Computed values

In₃GaAs₄(112̄0) in P3m1, 6.3 Å slab
functional: r2SCAN+D4
electron affinity: 4.21 eV

ZnSe (zinc selenide) in R3m, (112̄0) slab, 8.0 Å slab
functional: PBEsol
electron affinity: 3.71 eV
measured: ZnSe (F-43m): electron affinity 3.9 eV

Rb₂MoO₂S₂(001) in C2/c, 12.7 Å slab
functional: MGGAC
electron affinity: 3.26 eV

BeZnS₂(010) in Pmc2₁, 6.3 Å slab
functional: mTASK
electron affinity: 1.55 eV

InGa₂As₂Sb(100) in Imm2, 4.2 Å slab
functional: PBEsol+D3(BJ)
electron affinity: 3.80 eV

Li2YO6I in R-3, (11-20) surface, 7.7 Å film
functional: r²SCAN
electron affinity: 5.19 eV

TiRhAs, (110) film, about 8 Å thick (on the ordered crystal's own axes)
functional: LDA
electron affinity: 4.36 eV

TiGeO4 in I-4m2, (100) surface, 9.3 Å film
functional: PBEsol
electron affinity: 4.51 eV

HgZn4Te5 in Imm2, (100) surface, 8.7 Å film
functional: r²SCAN
electron affinity: 3.52 eV

double perovskite La₂NiTiO₆(010), 5.5 Å slab
functional: HSE06
electron affinity: 1.94 eV

Pb₃SSe₂(100) in P2₁/m, 14.8 Å slab
functional: vdW-DF-C09
electron affinity: 4.04 eV

SiSn(100) in Pnnm, 12.0 Å slab, dangling bonds saturated with H
functional: HSEsol
electron affinity: 3.44 eV

CsRbCaCl₄(100) in I4mm, 13.3 Å slab
functional: HSE06
electron affinity: 1.15 eV

ScSbSe₃, nanosheet
functional: PBEsol
electron affinity: 4.61 eV

In₃AlP₄(112̄0) in R3̄m, 3.8 Å slab
functional: r2SCAN+D4
electron affinity: 4.63 eV

In₂Ga₂AlN₅(100) in C2, 14.8 Å slab
functional: PBEsol
electron affinity: 5.30 eV

PbCO₂Cl(110) in C2/m, 8.3 Å slab
functional: HSE06
electron affinity: 3.02 eV

TlOCl in Pmmn, sheet, 3 layers
functional: r2SCAN+D3(BJ)
electron affinity: 6.62 eV

MgCd3Te4 in Cm, (010) surface, 11.5 Å film
functional: LDA
electron affinity: 3.89 eV

CdHg₂S₃(100) in I4̄m2, 8.3 Å slab
functional: r²SCAN
electron affinity: 4.70 eV

AgSbTe₂ (silver antimony telluride) in C2/m, (010) slab, 8.6 Å slab
functional: r²SCAN
electron affinity: 4.09 eV

BaCdS2 in Pnma, (001) surface, 6.9 Å film
functional: HISS
electron affinity: 3.41 eV

BaSrCdAs2 in Cmc21, (100) surface, 4.5 Å film
functional: r²SCAN
electron affinity: 1.46 eV

CdInSbSe(112̄0) in R3m, 13.4 Å slab
functional: r²SCAN
electron affinity: 4.08 eV

BaMg2O3 in Immm, (100) surface, 5.3 Å film
functional: LDA
electron affinity: 2.44 eV

CeH2P2O6 in P-3m1, sheet, 2 layers
functional: TM
electron affinity: 5.25 eV

BaSr₄O₅(010) in C2/m, 5.5 Å slab
functional: HSE06
electron affinity: 1.34 eV

BeCdHgS3 in P3m1, (11-20) surface, 7.8 Å film
functional: vdW-DF3-opt1
electron affinity: 4.49 eV

Sr₄HgPb₂(0001) in R3̄m, 9.2 Å slab
functional: rev-vdW-DF2
electron affinity: 2.43 eV

Li₂CdSiS₄(100) in I4̄, 14.0 Å slab
functional: HSE06
electron affinity: 2.60 eV

Cd₄HgTe₅(100) in I4̄m2, 9.2 Å slab
functional: PBEsol
electron affinity: 4.01 eV

TiMnO₄(001) in P2/c, 9.7 Å slab
functional: r²SCAN
remark: not the ground state
electron affinity: 5.84 eV